Crystal & Space group & experiment & Method & Remark & E$_f$ [eV/atom] \\
\hline
SiGe & Iba2, No. 45 & - & DFT-HSE06 & - & 0.19 \\
WRuCu$_2$ & Cmcm, No. 63 & - & BLYP & doubtful: it includes the strain energy of another functional's geometry & 0.24 \\
ZnSiP$_2$ & P$\bar{4}$m2, No. 115 & ZnSiP2 (I-42d): formation enthalpy = -0.321 eV/atom & PET-MAD-S 1.6 (machine-learned potential) & - & -0.37 \\
Cs$_3$Ag$_3$P$_2$ & R$\bar{3}$m, No. 166 & - & PET-OMat-S (machine-learned potential) & - & -0.34 \\
LaSi2 & P6/mmm & LaSi2 (I41/amd): formation enthalpy = -44.4 kcal/mol (298 K) & RPA@r2SCAN & - & -0.56 \\
TaZrVN$_3$ & P$\bar{6}$, No. 174 & - & DFT-r2SCAN & - & -1.28 \\
TiMo$_2$VSi$_4$ & Pmm2, No. 25 & - & DFT-HSE06 & doubtful: it includes the strain energy of another functional's geometry & -0.35 \\
ZrTe$_2$Cl$_2$ & C2/m, No. 12 & - & vdW-DF3-opt1 & - & -1.26 \\
MoP$_4$ & C2/c, No. 15 & - & DFT-PBEsol & - & -0.42 \\
LaZr$_2$CoIr & Cmcm, No. 63 & - & r2SCAN+rVV10 & - & -0.46 \\
YPd$_5$Sb & P4/mmm, No. 123 & - & DFT-PBEsol & - & -0.69 \\
ScRh$_2$Cu & P4/mmm, No. 123 & - & r2SCAN+rVV10 & - & -0.56 \\